{"formula": "Ag2CdO7V2", "sg": "P-42_1m", "xc": "PBE+U", "formation energy [eV/atom]": -1.64}
{"formula": "NbSSe3W", "sg": "P3m1", "case": "ε_biax = -1% in the (0001) plane", "xc": "DFT (PBE)", "D(E) averaged from about 0.2 eV below to about 0.2 eV above EF [states/eV per atom]": 0.465}
{"formula": "MgCd2SSe2", "sg": "Imm2", "xc": "AM05", "CBM effective mass [mₑ]": 0.14}
{"formula": "zinc", "sg": "P6/mmm", "xc": "RPBE", "D(E) averaged from about 0.2 eV below to about 0.2 eV above EF [states/eV per atom]": 0.319, "average band velocity magnitude at EF [10⁵ m/s]": 12.82}
{"formula": "B2BaO6Zr", "sg": "R-3", "xc": "r2SCAN meta-GGA", "harmonic mean of the directional hole effective masses [mₑ]": 2.946}
{"formula": "O9Pb3SnTi2", "sg": "P4/mmm", "xc": "HSEsol", "calculated band gap [eV]": 2.95}
{"formula": "In2PtSr", "sg": "Cmcm", "case": "[001], [100] shear strain component = +3%", "xc": "PET-MAD-S 1.6 (machine-learned potential)", "energy difference ΔE with respect to the unstrained lattice [meV per atom]": 3.674, "tangential stress [GPa]": 1.585}
{"formula": "BiNa2O6Sb", "sg": "R3", "case": "ε_biax = -1% in the (0001) plane", "xc": "SCAN", "remark": "doubtful: the cell isn't fully relaxed", "harmonic mean of the directional hole effective masses [mₑ]": 5.277, "energy difference ΔE with respect to the unstrained lattice [meV per atom]": 2.468, "half-trace of the in-plane stress tensor (compression negative) [GPa]": -2.656}
{"formula": "TiW", "sg": "Pm-3m", "case": "+2.4% uniaxial strain along [111], other dimensions held", "xc": "DFT (PBEsol)", "remark": "without LO-TO splitting", "highest phonon wavenumber at q = 0 (without LO–TO splitting) [1/cm]": 243}
{"formula": "ordered Hf0.5Ti0.5VSe4", "sg": "Cmm2", "xc": "AM05", "net magnetization [μ_B/atom]": 0.16}
{"formula": "ordered NiAs0.5Sb0.5", "sg": "Cm", "xc": "DFT (PBEsol)", "cell volume per atom [Å^3/atom]": 15.3}
{"formula": "MgO3Zn2", "sg": "Imm2", "case": "+2% [010] uniaxial strain, lateral dimensions fixed", "xc": "DFT (PBE)", "energy difference ΔE with respect to the unstrained lattice [meV per atom]": 2.778, "uniaxial stress (+ tensile, − compressive) [GPa]": 3.873}